Crystal	Case	Theory	Remark	Result
amorphous In-Ga oxide (In:Ga = 1:1)	O atom (bonded to 2 In and 1 Ga; 3.68 Å from the defect) at interstitial H (charge +1; as a hydroxyl; nearest metals In at 2.7 Å, In at 2.7 Å, In at 2.7 Å, Ga at 3.0 Å and In at 3.3 Å)	r²SCAN	not checked against measurements; a learned potential made the glass; without the cell's charged background, about 0.2 eV higher per unit of positive charge; with the core hole its sign may differ	initial-state O 1s binding-energy shift (relative to its element's mean in the defect-free film) -0.23 eV; initial-state O 1s binding-energy shift (relative to the same atom without the defect) -0.01 eV
CH2CNCH2(ads) on IrSi(011) (b < a < c setting) with outermost Si layer	-	r2SCAN+rVV10//rev-vdW-DF2	the same calculation in rev-vdW-DF2 missed its lab check	formation energy (against CH4(g), NH3(g) and H2(g)) 3.93 eV